Cu at the Σ19 (116)[1-10] symmetric tilt grain boundary in bcc Mo (1.63 solute atoms per nm²) was studied in DFT (r2SCAN) (remark: this method missed its lab check), where its most negative segregation energy among the sites, from the most stable site in bulk Mo (negative = attractive) equals -1.39 eV.